Mg₃HgTe₂Se₂ [#35] was studied in PBEsol+D3, where its E_mix (ref. Mg₃HgTe₄ and Mg₃HgSe₄, both P-43m) equals 12.84 meV/atom.
Mg₃HgTe₃Se [#160] was studied in LDA (VWN) (remark: doubtful: it includes the strain energy of another functional's geometry), where its E_mix (ref. Mg₃HgTe₄ and Mg₃HgSe₄, both P-43m) equals 9.216 meV/atom.